DFT results

Within r2SCAN+rVV10, MoO2Cl2 adsorbed on a full inhibitor layer of diethyl sulfide (bound by Et2S → C2H5S* + C2H5*; 2.2 per nm²), less one molecule per cell, on pristine TiN(100) (in-plane cell area 1.78 nm²) is found to have a nearest-neighbor distance from the molecule's Mo to inhibitor S of 2.42 angstrom, a shortest O–Ti distance between the molecule and the surface (O in the molecule, Ti in the surface) of 1.88 angstrom, an elevation of the precursor's Mo above the highest non-hydrogen atom of the undisturbed layer of -1.0 angstrom and a Bader charge of the adsorbate of -1.23 e.
Within r2SCAN on r2SCAN+rVV10 geometries, the reaction Ta-O + H2O → Ta-OH + H-O of one molecule with one Ta-O bond in amorphous Ta2O5 (at one 2.06 Å bond picked for a low transition state, with the attacked Ta bonded to 5 O, and the leaving O to 2 Ta at an angle of 139° to the bond) (remark: barely checked against measurements; a learned potential made the glass; other bonds change too; probably about 0.2 eV too low, to judge by coupled cluster on molecules; the search is unsure in glasses with a metal; includes the molecule's move from another atom, where it may react more easily; the attacked bond doesn't fully break) is found to have an Ea (from the molecule's lowest state next to the bond) of 0.37 eV.
the transition state of the gas-phase silylation Sc(MeCp)3 + SiH4 → Sc(MeCp)2(SiH3) + MeCpH (singlet path; MeCpH: 1-methylcyclopentadiene) was studied in ωB97X-D3(BJ), where its d(Sc–C) of the breaking bond equals 2.57 angstrom, its MBO of the breaking Sc–C bond equals 0.77, its d(H–Si) of the breaking bond equals 1.82 angstrom, its MBO of the breaking H–Si bond equals 0.37, its interatomic distance R(Sc-Si) of the incipient bond equals 2.82 angstrom and its MBO(Sc···Si) for the bond being formed equals 0.50.
An In atom (neighbours O at 2.13, 2.19, 2.20 and 2.30 Å; H at 1.77 Å; nearest metal Ga at 2.92 Å; 1.77 Å from the defect) at an O vacancy holding one H (charge -1; as H on metal; the missing O was bonded to 2 In and 1 Zn; nearest metals In at 2.0 Å, Zn at 2.3 Å, In at 2.5 Å, Ga at 2.8 Å and Ga at 3.4 Å) in amorphous In-Ga-Zn-O (In:Ga:Zn = 3:2:1) was studied in HSE06 ΔSCF on r2SCAN geometries (remark: not checked against measurements; a learned potential made the glass; it may ionize in a larger cell; metals trap two of the electrons, and in HSE06 such forms are almost never as stable as charge +1; without the cell's charged background, about 0.2 eV higher per unit of positive charge), where its In 3d core-level binding energy shift relative to the In average in the defect-free film equals 0.55 eV.